{"compound": "ScLaBr4Cl2", "space_group": "Pm", "method": "r²SCAN+D3(BJ)", "remark": "doubtful: the cell and its end members may not have kept one structure", "ΔE_mix vs. Pm LaBr2Cl and Pm ScBr2Cl [meV per atom]": 74.15}